RaMgF4 in Cmcm
functional: BSE on r2SCAN
F K-edge linear dichroism: 1.42 Mb
BSE core-exciton binding energy of the first F K-edge peak: 0.7 eV

SnS2O6F2 in P21/c
functional: BSE on r2SCAN
F K-edge linear dichroism: 7.83 Mb
BSE core-exciton binding energy of the first F K-edge peak: 3.7 eV

monoclinic F₆S
functional: BSE on r2SCAN
F K-edge linear dichroism: 4.31 Mb
BSE core-exciton binding energy of the first F K-edge peak: 5.8 eV

F₉K₅Th in Cmc2₁, orthorhombic
functional: BSE on r2SCAN
F K-edge linear dichroism: 0.68 Mb
BSE core-exciton binding energy of the first F K-edge peak: 3.3 eV